Task: estimate the PBEsol result for Sc2CuGa3 (P3m1, #156).
Answer: formation energy from the elements -0.61 eV/atom

Q: What does PET-MAD-S 1.6 (machine-learned potential) give for Ir3Al (I4/mcm, #140) (under biaxial strain of -1% in the (001) plane)?
A: The mean atomic volume is 13.8 Å³ per atom.

Task: estimate the rev-vdW-DF2 result for KOsOCl4 (C2/m, #12) (uniaxial [010] strain of -0.8%).
Answer: near-Fermi-level density of states (DOS, window half-width ≈ 0.2 eV) 0.663 states/eV per atom, spin polarization near the Fermi level -48.80 %, largest atomic spin magnetic moment 0.516 μB, strain energy per atom 1.141 meV atom⁻¹ and uniaxial stress σ (positive in tension) -1.920 GPa

Task: estimate the r2SCAN+D3(BJ) result for CH8N4O4S (P-1, #2) (under 1.5 GPa).
Answer: mean atomic volume 7.9 Å³ per atom

Q: What does r²SCAN give for In2Al5As6Sb (R3m, #160)?
A: The formation energy from the elements is -0.47 eV/atom.

Q: What does LDA give for CoPt4 (I4/mmm, #139) (under biaxial strain of +1.6% in the (001) plane)?
A: The mean atomic volume is 14.0 Å³ per atom.

Task: estimate the r2SCAN+D3(BJ) result for C6H12Se2 (P-1, #2) (under 2 GPa) (remark: doubtful).
Answer: hole effective mass (harmonic mean over directions) 3.311 m_0

Task: estimate the r²SCAN result for Sr3NiN3 (Cmcm, #63).
Answer: near-Fermi-level density of states (DOS, window half-width ≈ 0.4 eV) 0.455 states/eV per atom

Q: What does PET-MAD-S 1.6 (machine-learned potential) give for TiNbMo14 (Cmmm, #65)?
A: The lowest optical-branch frequency at the BZ center (negative for an imaginary mode) is 99.69 cm-1.

Q: What does r²SCAN give for ordered In0.75Al0.25As (Cmmm, #65)?
A: The mean atomic volume is 21.9 Å³ per atom.

Task: estimate the WC result for CaGaIn (P63/mmc).
Answer: near-Fermi-level density of states (DOS, window half-width ≈ 0.4 eV) 0.401 states/eV per atom

Q: What does r²SCAN give for YCoMn (Pmma, #51)?
A: The bulk modulus B is 126 GPa.